Crystal & Symmetry & System & Method & Remark & Resistivity at 300 K [μΩ cm] & experiment \\
\hline
N$_{2}$TiZr & No. 187 & - & PBEsol & - & 15.8 & - \\
AlB2-type scandium diboride & No. 191 & ε$_{biax}$ = +1.6% in the (10$\bar{1}$0) plane, all other strains zero & r2SCAN & - & 9.8 & unstrained ScB2 (P6/mmm): resistivity 55 μΩ cm \\
CsCl-type RuZr & - & - & PBEsol & doubtful & 6.4 & - \\
WC-type molybdenum mononitride & - & - & r2SCAN & - & 22.9 & - \\
titanium nitride & - & at 4.5 GPa & r2SCAN & - & 15.6 & TiN (rock-salt, Fm-3m) at ambient pressure: resistivity 25 μΩ cm \\
TaV$_{2}$ Laves phase & No. 227 & +3% biaxial strain parallel to (001) & PBEsol & - & 82.5 & - \\
Zr2TaC2N & P-3m1 & - & PBEsol & - & 17.8 & - \\
C$_{2}$HfTi & No. 141 & - & PBEsol & - & 17.2 & - \\